Calculations on Be3Se4Zn (space group #156) with revTPSS yield a calculated Eg^dir of 3.022 eV.
With r²SCAN, we obtain for AlN (space group #216) (under uniaxial strain of +1% in the [001] direction) a calculated E_gap of 3.9 eV. Measurements on unstrained AlN (zincblende, F-43m) find a band gap of 5.34 eV.